DFT results

When Ba2Au3Sn (Pmm2, orthorhombic) is calculated with r²SCAN, the density of states at the Fermi energy including spin-orbit interaction is 0.39 per eV per atom.
We ran r2SCAN+rVV10 on Sn6As5 (C2/m, monoclinic) and found that its arsenic 4p band centre (filled states only, Fermi level at zero) is -3.36 eV.
When La2ZnAl (Pmm2, orthorhombic) is calculated with r²SCAN, the elastic stiffness constant C44 is 10.0 GPa, the elastic stiffness constant C55 is 33.9 GPa and the elastic stiffness constant C66 is 46.7 GPa.
When HfRhIr2 (P4/mmm) is calculated with r²SCAN, the reflectance at 450 nm is 45 %, the reflectance at 550 nm is 53 %, the reflectance at 633 nm is 57 % and the reflectance at 650 nm is 58 %.
When Ca2BiH (P4/nmm) is calculated with r²SCAN, the absolute value of eQV_zz/h at the hydrogen nucleus is 0.0009 MHz and the highest H NQR frequency is 0.0006 MHz.
We ran HSE on Mn2ZrNbO8 (Cmmm, orthorhombic) and found that its magnitude of the largest Mn magnetic moment within atomic spheres is 3.07 Bohr magnetons.
We ran r2SCAN+rVV10 shifted to the HSE06 gap on TlHgPS4 (P2_1/m, monoclinic) and found that its n∞ is 2.56, its optical dielectric constant is 6.53, its index of refraction at 589 nm is 2.77, its Δn (long-wavelength limit) is 0.184, its refractive-index anisotropy at 589 nm is 0.238 and its direct-transition absorption onset at α = 1 × 10⁴ cm⁻¹ is 2.47 eV.
We ran r²SCAN on CaNiCuGa (R3m, rhombohedral) and found that its dNN(Ni–Ga) is 2.40 Å, its dNN(Cu–Ga) is 2.44 Å and its dNN(Ca–Ni) is 2.78 Å.
When NaPuF5 (P-1, triclinic) is calculated with r²SCAN, the cell volume per atom is 14 Å³ per atom.
We ran r²SCAN on Hf2Rh3In (P4/mmm, tetragonal) and found that its mean ε2 over 800–2500 nm (interband only, no Drude term) is 21.
We ran r²SCAN on MnRh2Ir (P4/mmm) and found that its elastic stiffness constant C11 is 351 GPa, its elastic stiffness constant C12 is 193 GPa, its elastic stiffness constant C13 is 186 GPa, its elastic stiffness constant C33 is 377 GPa, its elastic stiffness constant C44 is 168 GPa and its elastic stiffness constant C66 is 184 GPa.
We ran r²SCAN on Fe3Pd12Ga (P4/mmm, tetragonal) and found that its 3d-projected local density of states at the Fermi level per eV per iron atom is 0.30, its 4d-projected local density of states at the Fermi level per eV per palladium atom is 0.49, its 4s-projected local density of states at the Fermi level per eV per gallium atom is 0.094 and its 4p-projected local density of states at the Fermi level per eV per gallium atom is 0.15.
We ran r²SCAN on Y6GaSe2S3 (C2/m, monoclinic) and found that its cell volume per atom is 23 Å³ per atom.
We ran r²SCAN on La2Co2Zn2C (C2/m) and found that its cell volume per atom is 19 Å³ per atom.
We ran r²SCAN on BaCaCoN2 (C2/m, monoclinic) and found that its hole effective mass along the b axis is 2.6 mₑ, its hole effective mass at 11° from the normal to the bc plane is 4.5 mₑ and its hole effective mass at 11° from the c axis is 5.2 mₑ.
We ran r²SCAN on Y2MnCo3 (P6_3/mmc, hexagonal) and found that its cell volume per atom is 16 Å³ per atom.
We ran r2SCAN+rVV10 shifted to the HSE06 gap on CdGaBrCl4 (C2/m) and found that its refractive index n along [010] at λ = 589 nm is 1.66, its index of refraction at 589 nm for light polarized 24° from the c-axis is 1.69 and its refractive index at 589 nm for light polarized at 29° to a is 1.72.
We ran r²SCAN on NiRhP (P-62m, hexagonal) (remark: metallic, and in good metals electrons carry most of the heat) and found that its ratio of bulk to shear moduli (K/G) is 4.07, its longitudinal wave velocity is 5.80 km s⁻¹, its transverse acoustic velocity is 2.49 km s⁻¹, its mean sound velocity vm is 2.82 km s⁻¹, its Debye temperature is 368 K and its minimum lattice thermal conductivity is 1.2 W/m-K.
When Li3Hg2SbO6 (C2/m, monoclinic) is calculated with r²SCAN, the per-atom electron population of the occupied Hg(5d) states is 9.9, the mean energy of the filled mercury 5d states measured from the valence band edge is -5.39 eV, the per-atom electron population of the occupied Sb(5s) states is 0.7, the mean energy of the filled antimony 5s states measured from the valence band edge is -7.91 eV, the per-atom electron population of the occupied Sb(5p) states is 1.1 and the mean energy of the filled antimony 5p states measured from the valence band edge is -4.57 eV.
When SrCaSn2S4 (P2/m, monoclinic) is calculated with r2SCAN+rVV10 shifted to the HSE06 gap, the n∞ is 2.77, the optical dielectric constant is 7.69, the index of refraction at 589 nm is 3.08, the Δn (long-wavelength limit) is 0.014, the refractive-index anisotropy at 589 nm is 0.039 and the direct-transition absorption onset at α = 1 × 10⁴ cm⁻¹ is 2.28 eV.
We ran r²SCAN on Sr2Pd3SnAs4 (P-4m2, tetragonal) and found that its average volume of strontium atoms by Bader partitioning is 19.0 Å³, its average volume of palladium atoms by Bader partitioning is 20.9 Å³, its average volume of tin atoms by Bader partitioning is 23.3 Å³ and its average volume of arsenic atoms by Bader partitioning is 22.8 Å³.
We ran r2SCAN+rVV10 on Na3CdIn3Cl8 (R-3m, rhombohedral) and found that its average partial charge on sodium by Bader partitioning is 0.88 e, its average partial charge on cadmium by Bader partitioning is 1.21 e, its average partial charge on indium by Bader partitioning is 0.78 e and its average partial charge on chlorine by Bader partitioning is -0.78 e.
When Mg3RhIn3 (C2/m, monoclinic) is calculated with r²SCAN, the reflectance at 450 nm is 68 %, the reflectance at 550 nm is 66 %, the reflectance at 633 nm is 66 % and the reflectance at 650 nm is 67 %.
When K5LiAs2 (P6_3/mmc, hexagonal) is calculated with r2SCAN+rVV10, the distance to the convex hull is 10 meV per atom, the atomisation energy per atom is 2.06 eV per atom and the volumetric mass density is 2.14 g/cm^3.